LiMgCrF₆ in P3̄1c | r2SCAN+U | cell volume per atom: 10.3 Å³/atom
Sc₂MnPdC in P4/mmm | r2SCAN | cell volume per atom: 15.6 Å³/atom
La₃Mg₂Pd₄ in C2/m | r2SCAN | cell volume per atom: 23.5 Å³/atom
TaMn₂Pd₈ in C2/m | r2SCAN | cell volume per atom: 15.0 Å³/atom